DFT results

## SnPb₄HgSe₆ [C2]
PET-MAD-S 1.6 (machine-learned potential) results
remark: doubtful: the cell and its end members may not have kept one structure
E_mix (ref. Sn₅HgSe₆ and Pb₅HgSe₆, both C2/m): 1.072 meV/atom